{"compound": "HfB2", "space_group": "P6/mmm", "system": "AlB2-type structure, in tension along [0001], other stresses relaxed", "method": "r2SCAN meta-GGA", "transverse strain (perpendicular to the load and to [2-1-10], at 15% tensile strain) [%]": -2.0, "transverse strain (perpendicular to the load and to [2-1-10], at 17.5% tensile strain) [%]": -2.2, "transverse strain (perpendicular to the load and to [2-1-10], at 20% tensile strain) [%]": -2.4, "transverse strain (perpendicular to the load and to [2-1-10], at 22.5% tensile strain) [%]": -2.6, "transverse strain (perpendicular to the load and to [2-1-10], at 25% tensile strain) [%]": -2.7, "transverse strain (perpendicular to the load and to [2-1-10], at 27.5% tensile strain) [%]": -2.8}
{"compound": "hexagonal WC", "space_group": "P-6m2", "system": "WC structure, under uniaxial compressive stress along [10-10]", "method": "r2SCAN meta-GGA", "transverse strain (perpendicular to the load and to [-12-10], at 12% compressive strain) [%]": 0.9, "transverse strain (perpendicular to the load and to [-12-10], at 14% compressive strain) [%]": 0.8}
{"compound": "Cu", "space_group": "Fm-3m", "system": "periodically ordered alloy containing 1 Ag_Cu per 16 Cu lattice sites, Cu15Ag (neutral, Im-3m), loaded in tension along [110] with the transverse and shear stresses relaxed", "method": "r2SCAN meta-GGA", "transverse strain (along [001], at 1% tensile strain) [%]": -0.8, "transverse strain (along [001], at 2.5% tensile strain) [%]": -2.1, "transverse strain (along [001], at 5% tensile strain) [%]": -4.4, "transverse strain (along [001], at 6.2% tensile strain) [%]": -5.7, "transverse strain (along [001], at 7.5% tensile strain) [%]": -7.0, "transverse strain (along [001], at 8.1% tensile strain) [%]": -7.7}
{"compound": "cubic ZrN", "space_group": "Fm-3m", "system": "under uniaxial tension along [110], all other stress components relaxed", "method": "r2SCAN meta-GGA", "transverse strain (along [001], at 1% tensile strain) [%]": -0.1, "transverse strain (along [001], at 2.5% tensile strain) [%]": -0.3, "transverse strain (along [001], at 5% tensile strain) [%]": -0.7, "transverse strain (along [001], at 7.5% tensile strain) [%]": -1.1, "transverse strain (along [001], at 10% tensile strain) [%]": -1.6, "transverse strain (along [001], at 12.5% tensile strain) [%]": -2.0}
{"compound": "cubic Al3Sc", "space_group": "Pm-3m", "system": "L1_2 structure, at 8 GPa hydrostatic pressure, uniaxial tension along [100], other stresses relaxed, stress and strain measured from the pressurized state", "method": "r2SCAN meta-GGA", "transverse strain (along [010], at 15% tensile strain) [%]": -2.5}
{"compound": "InP", "space_group": "F-43m", "system": "periodically ordered alloy containing 1 Cd_In per 8 In lattice sites, electrically neutral F-43m cell of In7CdP8, tensile test along [111], fully relaxed apart from the imposed strain", "method": "r2SCAN meta-GGA", "transverse strain (perpendicular to the load and to [1-10], at 1% tensile strain) [%]": -0.3, "transverse strain (perpendicular to the load and to [1-10], at 2.5% tensile strain) [%]": -0.7, "transverse strain (perpendicular to the load and to [1-10], at 5% tensile strain) [%]": -1.3, "transverse strain (perpendicular to the load and to [1-10], at 7.5% tensile strain) [%]": -1.8, "transverse strain (perpendicular to the load and to [1-10], at 10% tensile strain) [%]": -2.2, "transverse strain (perpendicular to the load and to [1-10], at 12.5% tensile strain) [%]": -2.5}
{"compound": "rhombohedral GeTe", "space_group": "R3m", "system": "polar rhombohedral structure, in compression along [10-10], other stresses relaxed", "method": "r2SCAN meta-GGA", "remark": "past the first instability in r2SCAN", "transverse strain (along [-12-10], at 24% compressive strain) [%]": 17.6}
{"compound": "Sb2Te3", "space_group": "R-3m", "system": "tetradymite structure, in tension along [10-10], other stresses relaxed", "method": "r2SCAN+rVV10", "transverse strain (perpendicular to the load and to [-12-10], at 1% tensile strain) [%]": -0.4, "transverse strain (perpendicular to the load and to [-12-10], at 2.5% tensile strain) [%]": -1.1, "transverse strain (perpendicular to the load and to [-12-10], at 5% tensile strain) [%]": -2.4}